Q: What does DFT-r2SCAN give for Y-Nb co-doped m-ZrO₂ (P21/c), 6.25 cat% Y and 6.25 cat% Nb (epitaxially strained to the (001) plane of the polar phase at +2% biaxial strain, in its own lowest-energy orientation, single Zr₂₈Y₂Nb₂O₆₄ SQS) (remark: not checked against measurements)?
A: The mean static dielectric constant at fixed strain is 20.9, the εr,⊥ (static, clamped), long axis and twofold axis in the film's plane is 23.8, the direction-averaged optical permittivity is 4.87, the lowest principal static dielectric constant at constant strain is 17.2, the intermediate principal clamped static permittivity ε^S is 21.5 and the largest principal static εr at constant strain is 24.0.

Task: estimate the r²SCAN+rVV10 result for monoclinic (P21/c) ZrO2 with Sc on 6.25% of the cation sites and compensating vacancies on 1.56% of the O sites (clamped to the polar phase's (111) plane at +2% biaxial strain, in its own lowest orientation, one quasi-random Zr30Sc2O63 cell) (remark: not checked against measurements).
Answer: mean static dielectric constant at fixed strain 20.9, strain-clamped static relative permittivity normal to the film, long axis at about 55° and twofold axis at about 55° to the normal, which lies in the obtuse angle 21.7, direction-averaged optical permittivity 4.98, lowest principal static dielectric constant at constant strain 18.2, intermediate principal clamped static permittivity ε^S 22.0 and largest principal static εr at constant strain 22.6

Q: What does DFT (LDA) give for Hf₀.₅Zr₀.₅O₂:Si (9.38 cat%) in the monoclinic P21/c phase (fully relaxed, single Zr₁₅Hf₁₄Si₃O₆₄ SQS) (remark: the monoclinic phase is strongly distorted)?
A: The mean static dielectric constant at fixed strain is 18.8, the lowest principal static dielectric constant at constant strain is 16.4, the intermediate principal clamped static permittivity ε^S is 18.9 and the largest principal static εr at constant strain is 21.3.

Q: What does DFT-HSE06 give for polar orthorhombic (Pca21) ZrO2 with Gd on 6.25% of the cation sites, Si on 3.12% of the cation sites and compensating vacancies on 1.56% of the O sites (stress-free, one quasi-random Zr29Gd2SiO63 cell)?
A: The mean static dielectric constant at fixed strain is 26.4, the εa at fixed strain (static, long axis) is 21.2, the static dielectric tensor component ε22 at constant strain is 27.5 and the static dielectric constant along the polar c axis at fixed strain is 30.6.

Task: estimate the DFT-PBEsol result for monoclinic (P21/c) Hf0.5Zr0.5O2 with La on 6.25% of the cation sites and compensating vacancies on 1.56% of the O sites (clamped to the polar phase's (001) plane at -2% biaxial strain, in its own lowest orientation, one quasi-random Hf15Zr15La2O63 cell) (remark: not checked against measurements).
Answer: mean static dielectric constant at fixed strain 19.2, out-of-plane static permittivity at fixed strain, long axis along the film normal and twofold axis in plane 16.7, direction-averaged optical permittivity 5.16, lowest principal static dielectric constant at constant strain 16.4, intermediate principal clamped static permittivity ε^S 20.2 and largest principal static εr at constant strain 21.1

Q: What does r²SCAN+rVV10 give for monoclinic (P21/c) Hf0.5Zr0.5O2 with Al on 6.25% of the cation sites and Ta on 6.25% of the cation sites (clamped to the polar phase's (001) plane at +2% biaxial strain, in its own lowest orientation, one quasi-random Hf14Zr14Al2Ta2O64 cell) (remark: not checked against measurements)?
A: The mean static dielectric constant at fixed strain is 19.0, the εr,⊥ (static, clamped), long axis and twofold axis in the film's plane is 21.4, the direction-averaged optical permittivity is 4.69, the lowest principal static dielectric constant at constant strain is 16.0, the intermediate principal clamped static permittivity ε^S is 19.5 and the largest principal static εr at constant strain is 21.5.

Q: What does DFT-PBEsol give for rutile TiO2 ((110) film strained 50% of the way to the lattice of RuO2, space group Cmm2, the ideal rutile cell's axes a ≤ b, single domain at 0 K and fixed strain) (remark: the same calculation in r2SCAN+rVV10 missed its lab check; functionals disagree on how polar it is; the cell is polar, so this may be a frozen ferroelectric's response; undoped rutile TiO2 comes out much too soft)?
A: The average static dielectric constant is 192, the static dielectric constant perpendicular to the film is 251, the total (electronic + ionic) dielectric constant along a is 196, the total (electronic + ionic) dielectric constant along b is 196 and the εc(0) is 185.

Task: estimate the DFT-r2SCAN result for P42/nmc-phase Hf₀.₅Zr₀.₅O₂ whose cation sites are 6.25% Al and whose O sites are 1.56% vacant, the vacancies compensating the dopant (epitaxially strained to the (111) plane of the polar phase at -3% biaxial strain, in its own lowest-energy orientation, single Hf₁₅Zr₁₅Al₂O₆₃ SQS) (remark: the same calculation in r2SCAN+rVV10 missed its lab check; the tetragonal cell is distorted, and is tetragonal only on average; functionals disagree widely).
Answer: mean static dielectric constant at fixed strain 25.2, out-of-plane static permittivity at fixed strain, fourfold axis about 55° from the film normal 22.3, lowest principal static dielectric constant at constant strain 17.2, intermediate principal clamped static permittivity ε^S 26.5 and largest principal static εr at constant strain 32.0